Calculated properties

compound; symmetry; method; remark; formation enthalpy [eV per atom]
PtRh₂Zn; Cmmm; RPA@r²SCAN; doubtful: it includes the strain energy of another functional's geometry; -0.23
SrPt3Si2; P6/mmm; optB88-vdW; -; -0.80
Ir₂InGa; P4/mmm; r²SCAN; -; -0.30
Li2PdH4; I4/mmm; RPA@r²SCAN; -; -0.29